Crystal; Symmetry; Case; Theory; Remark; Result
monoclinic CuCd4O5; #12; -; r²SCAN+U; -; "largest atom-resolved magnetic moment 0.60 μ_B; μ0M 0.00 T; energy change from FM to the most stable non-FM ordering -127.8 meV per magnetic atom"
orthorhombic NbNSe; #59; -; r²SCAN+rVV10; -; "shear modulus G 36 GPa; modulus of elasticity in tension 89 GPa"
tetragonal Cs5Se2I; #140; -; r²SCAN; -; V/N 48.6 A^3/atom
CrCu11; P2/c; -; r²SCAN; -; calculated energy band gap 0.00 eV
tetragonal Co3Pd4Be5; #123; -; r²SCAN; -; "shear modulus G 92 GPa; modulus of elasticity in tension 236 GPa"
Ta4Ge; Pmn21; -; r²SCAN; -; magnetization M 0.00 μ_B/atom
trigonal VCrAl; #164; double counting: fixed, bands: r2scan, kelvin: 600; r²SCAN+DMFT at 600 K with a fixed double counting, paramagnetic; -; "paramagnetic DMFT band gap 0.0 eV; long-time μ_loc (DMFT) 1.62 μ_B; instantaneous on-site magnetic moment m_inst (DMFT) 2.57 μ_B"
tetragonal Mg4VO5; #87; double counting: following, bands: r2scan, kelvin: 600; r²SCAN+DMFT at 600 K, paramagnetic; -; "DMFT band gap in the paramagnetic phase 3.5 eV; largest long-time local moment (z component, paramagnetic DMFT) 2.92 μ_B; largest unscreened (instantaneous) local moment along one axis within DMFT 2.99 μ_B"
Ag3AlGe2; P-4m2; -; r²SCAN; -; V/N 19.4 A^3/atom
monoclinic BiRuO4; #5; -; r²SCAN+rVV10; -; V/N 13.1 A^3/atom
monoclinic Hf2Fe2BeSiH2; #12; -; GGA-PBEsol; -; V/N 10.6 A^3/atom
Cr2ZnC; P63/mmc; -; r²SCAN; -; B0 150 GPa
orthorhombic BaCu3O4; #65; -; r²SCAN; -; "density 5.45 g/cm³; cohesive energy Ec 4.44 eV atom⁻¹"
trigonal GdAc5O8; #156; -; r²SCAN; -; "largest atom-resolved magnetic moment 6.89 μ_B; μ0M 0.00 T; energy change from FM to the most stable non-FM ordering -31 meV per magnetic atom"
monoclinic Cu2Zn2O3; #7; -; r²SCAN; -; formation energy from the elements -1.11 eV atom⁻¹
monoclinic MnHf2TaN5; #12; -; r²SCAN; -; formation energy from the elements -1.43 eV atom⁻¹
orthorhombic FeHf2ZrN5; #63; -; r²SCAN; -; formation energy from the elements -1.40 eV atom⁻¹
monoclinic WIr3Si4; #11; -; r²SCAN; -; V/N 14.6 A^3/atom
rhombohedral La3NiO4; #166; -; r²SCAN; -; V/N 16.9 A^3/atom
SrZr(BO3)2; P63/m; -; DD-r²SCANH with spin-orbit coupling; -; calculated energy band gap 8.27 eV
monoclinic W3Se5S5; #4; -; r²SCAN+rVV10; -; "density 6.22 g/cm³; E_hull (compound itself excluded from the hull) 23 meV per atom; cohesive energy Ec 4.74 eV atom⁻¹"
tetragonal CuNbPtS4; #82; -; r²SCAN; -; "density 4.98 g/cm³; E_hull (compound itself excluded from the hull) 189 meV per atom; cohesive energy Ec 4.60 eV atom⁻¹"
ZnInMoO4; Imma; -; r²SCAN+U; -; V/N 12.4 A^3/atom
monoclinic LaTa2NbN6; #8; -; r²SCAN; -; V/N 13.2 A^3/atom
YPd15Sn4; P4/mmm; (001) surface; r²SCAN; -; E_surf 1.50 J m⁻²
hexagonal CaSn(CO3)2; #194; -; r²SCAN; -; magnetization M 0.00 μ_B/atom
tetragonal CsNiO2; #122; -; HSE; -; "calculated direct band gap 3.17 eV; density 5.26 g/cm³; E_hull (compound itself excluded from the hull) 97 meV per atom"
orthorhombic SrTcO3; -; -; r²SCAN; -; "shear modulus G 80 GPa; modulus of elasticity in tension 210 GPa"
alpha-Na2MgPb; -; (0001) surface plane; r²SCAN; -; workfunction 2.14 eV
GaRuO4; P21/c; -; r²SCAN; -; "density 6.29 g/cm³; cohesive energy Ec 4.88 eV atom⁻¹"
grossular (Ca3Al2Si3O12); -; (100) surface plane; r²SCAN; may be polar; E_surf 1.83 J m⁻²
SrTa3Au; I4mm; -; r²SCAN; the magnetic order is undecided; magnetization M 0.06 μ_B/atom